With LAK on r2SCAN geometries, we obtain for an O atom (bonded to 1 In, 2 Ga and 1 Zn; 3.53 Å from the defect) at an O vacancy holding one H (charge +1; as H on metal; the missing O was bonded to 1 In, 1 Ga and 1 Zn; nearest metals Ga at 1.7 Å, Zn at 2.1 Å, In at 2.3 Å, Zn at 2.8 Å and Zn at 3.0 Å) in amorphous form of InGaZnO$_4$ (remark: such values missed their lab check; a learned potential made the glass) a ¹⁷O quadrupolar coupling constant C_Q of -3.25 MHz.